compound; system; theory; remark; cant angle of the chains from the surface normal [deg]
bare MgO(100); ordered monolayer of the alcohol C18H38O (R-OH → RO* + H*, R = octadecyl, H* on a surface anion), 3.79 molecules per nm², 1 per cell; rev-vdW-DF2; "this kind of calculation missed its lab check; such tilts were far too large; protons moved, so the layer isn't quite the equation's product"; 48
bare (111)-oriented rhodium surface; ordered monolayer of the phosphonic acid C10H6F17O3P (R-PO(OH)2 → RPO3H* + ½ H2, R = 1H,1H,2H,2H-perfluorodecyl), 2.68 × 10¹⁴ molecules/cm², 1 per cell; rev-vdW-DF2; "this kind of calculation missed its lab check; such tilts were far too large"; 49